Computed values

RbCrV2O7 [P2/c, monoclinic] by r2SCAN+rVV10 -> density 4.34 g/cm³, energy above competing phases -9 meV/atom, cohesive energy 5.69 eV/atom